Simulation summary

optB88-vdW predicts that W2Si14GeC15 in Cm, #8 has a density of electronic states g(E) within roughly 0.4 eV on either side of the Fermi level of 0.168 states/eV per atom.

r²SCAN gives W at the vanadium position (W_V) in corundum-type divanadium trioxide in R-3c, #167 (substitution level 1/16) (remark: doubtful: the cells may be in different spin or electronic states, so their differences needn't come from the stated change) a spin polarisation of the electronic states near the Fermi level of 64.77 % and a net μ_spin per cell of 23.01 Bohr magnetons.

vdW-DF predicts that the (010) surface of CuGa2AsSe2 in Cmc21 (6.8 Å film) has an electron affinity of 4.02 eV.

PET-OMat-S (machine-learned potential) predicts that Hf2Ru in P4/mmm has an E_form of -0.50 eV/atom.